DFT results

Calculations on Ag$_{3}$Bi$_{3}$NpS$_{8}$ in R$\bar{3}$m with r²SCAN yield a nearest neighbours (Np–S) of 2.72 Å, a nearest neighbours (Ag–S) of 2.77 Å and a nearest neighbours (Bi–S) of 2.83 Å.

With r2SCAN+rVV10, we obtain for Cl$_{8}$Hg$_{2}$KSc in P$\bar{1}$ a nearest neighbours (Hg–Cl) of 2.37 Å, a nearest neighbours (Sc–Cl) of 2.43 Å and a nearest neighbours (K–Cl) of 3.01 Å.

With r2SCAN+U, we obtain for Fe$_{2}$O$_{6}$PaTl$_{3}$ in P$\bar{3}$m1 a nearest neighbours (Fe–O) of 1.86 Å, a nearest neighbours (Pa–O) of 2.18 Å, a nearest neighbours (Tl–O) of 2.85 Å and a nearest neighbours (Tl–Fe) of 3.05 Å.

With r2SCAN+rVV10, we obtain for Ce$_{2}$NaRb$_{3}$Te$_{6}$ in C2/m a nearest neighbours (Ce–Te) of 3.09 Å, a nearest neighbours (Na–Te) of 3.25 Å and a nearest neighbours (Rb–Te) of 3.56 Å.

With r²SCAN, we obtain for BaN$_{2}$OU in P4/mmm a nearest neighbours (U–N) of 2.13 Å, a nearest neighbours (U–O) of 2.23 Å and a nearest neighbours (Ba–O) of 3.01 Å.

Calculations on Cu$_{2}$Ge$_{4}$Sc$_{3}$ in C2/m with r²SCAN yield a nearest neighbours (Cu–Ge) of 2.39 Å, a nearest neighbours (Sc–Cu) of 2.77 Å and a nearest neighbours (Sc–Ge) of 2.78 Å.

Calculations on Au$_{4}$Ca$_{4}$Sr$_{3}$ in Immm with r²SCAN yield a nearest neighbours (Ca–Au) of 3.05 Å and a nearest neighbours (Sr–Au) of 3.34 Å.

Calculations on C$_{4}$H$_{6}$CuO$_{6}$ in P2$_{1}$/c with r2SCAN+rVV10 yield a nearest neighbours (H–O) of 1.01 Å, a nearest neighbours (H–C) of 1.09 Å, a nearest neighbours (C–O) of 1.25 Å and a nearest neighbours (Cu–O) of 1.91 Å.

With r²SCAN, we obtain for BiO$_{2}$PaSr in I4mm a nearest neighbours (Pa–O) of 2.22 Å, a nearest neighbours (Sr–O) of 2.51 Å and a nearest neighbours (Bi–Pa) of 3.43 Å.

With r2SCAN+rVV10, we obtain for RbLiThS3 in Cmcm a nearest neighbours (Li–S) of 2.40 Å, a nearest neighbours (Th–S) of 2.79 Å and a nearest neighbours (Rb–S) of 3.36 Å.

With r²SCAN, we obtain for La7Mg in Fm-3m a nearest neighbours (La–La) of 3.67 Å and a nearest neighbours (La–Mg) of 3.67 Å.

With r²SCAN, we obtain for Li2FePd3O8 in R-3m a nearest neighbours (Li–O) of 2.02 Å, a nearest neighbours (Pd–O) of 2.02 Å and a nearest neighbours (Fe–O) of 2.03 Å.